Computed values

- FeCoRh3Sn [I4/mmm]: DFT (r2SCAN) formation energy -0.24 eV/atom
- YCuSe2 [P3m1]: DFT (r2SCAN) formation energy -1.42 eV/atom
- TiCr2 [I4/mmm]: DFT (r2SCAN) formation energy 0.07 eV/atom
- PtBe2 [Pnma]: DFT (r2SCAN) formation energy -0.62 eV/atom
- LuNi2Si2 [P4/nmm], no spin: DFT (r2SCAN) volume 14.1 Å³/atom
- ScIrGe2 [Pnma]: DFT (r2SCAN) volume 16.7 Å³/atom
- Li2Mg4NiMnO8 [I4/mmm]: r2SCAN+rVV10 net magnetic moment 0.31 μB/atom
- CsLaCd3Te5 [R3m]: DFT (r2SCAN) volume 38.6 Å³/atom
- KNi2CrO6 [P-31m]: PET-OMat, harmonic (on a structure that the potential relaxed and DFT didn't) lowest optical phonon at Γ (negative if imaginary) by a learned potential -101 cm⁻¹, highest phonon at Γ without the LO shift by a learned potential 599 cm⁻¹, lowest phonon among the waves that double the cell (negative if imaginary) by a learned potential -111 cm⁻¹, most imaginary phonon (negative, or 0 if there is none) by a learned potential -111 cm⁻¹, top of the phonon spectrum by a learned potential 613 cm⁻¹
- Fe5O7 [Cm]: r2SCAN+U volume 9.8 Å³/atom
- MnCrO2(OH)2 [Pc]: r2SCAN+U net magnetic moment 0.00 μB/atom
- strontium tetraborate (SrB4O7) [Pmn21]: hybrid DFT (HSE06) formation energy -2.73 eV/atom; vs measured: formation enthalpy -3332.6 kJ/mol, or -2.8783 eV/atom (orthorhombic, 298 K)
- KZnCrF6 [R-3m]: r2SCAN+U density 3.66 g/cm³
- CaAu3Ge [P4/nmm]: DFT (r2SCAN) volume 20.9 Å³/atom
- V6PdHg [Pm-3]: DFT (r2SCAN) density 8.69 g/cm³, energy above competing phases 105 meV/atom, cohesive energy 4.07 eV/atom, states at Fermi level 1.15 per eV per atom
- KEuNb2O6 [Imm2]: DFT (r2SCAN) (remark: the magnetic order is undecided) net magnetic moment 0.68 μB/atom